{"compound": "InY₃N", "space_group": "Pm3̄m", "system": "compare: mixture", "method": "RPBE against the same mixture relaxed again", "energy in RPBE above the mixture of its competing phases [meV per atom]": -98}
{"compound": "Al₄SiC₄", "space_group": "Pnma", "system": "compare: mixture", "method": "RPBE against the same mixture relaxed again", "energy in RPBE above the mixture of its competing phases [meV per atom]": 31}
{"compound": "IrZr₄", "space_group": "I4/m", "system": "compare: mixture", "method": "RPBE against the same mixture relaxed again", "energy in RPBE above the mixture of its competing phases [meV per atom]": 43}
{"compound": "ZnTi₃N", "space_group": "Cmcm", "system": "compare: mixture", "method": "RPBE against the same mixture relaxed again", "energy in RPBE above the mixture of its competing phases [meV per atom]": -30}